At the GGA-PBE level, Pb5STe4 (I4/mmm) (+1.5% biaxial strain in the (001) plane, other dimensions held) shows a calculated band gap of 0.58 eV. According to HSE06 hybrid DFT, trigonal Sc3C2I (P-3m1, No. 164) has a calculated smallest direct gap of 1.447 eV.